When BeB2C2 [Pmmn] is calculated with r²SCAN, the square root of the per-axis mean-square displacement (MSD) of Be at 298 K is 0.077 angstrom, the square root of the per-axis mean-square displacement (MSD) of B at 298 K is 0.059 angstrom and the square root of the per-axis mean-square displacement (MSD) of C at 298 K is 0.059 angstrom.
When La2SnO2 [I4/mmm] is calculated with r²SCAN, the frequency-pressure slope of the highest phonon mode is 7.1 cm-1/GPa, the γ_i of the highest-frequency mode is 0.90, the lowest mode Grüneisen parameter γ_i, excluding modes below 50 cm-1 is 0.59 and the bulk modulus is 57 GPa.